Calculated properties

[r²SCAN molecular dynamics] adsorbate-free TiN(100), one impact of a neutral 25 eV Kr atom, incident along the normal, on a line that passes 1.08 Å from N at the top and 1.12 Å from Ti 0.2 Å below the top, slab at 0 K (remark: not checked against measurements; one trajectory, not a mean): substrate broken-bond count (final state) = 0.00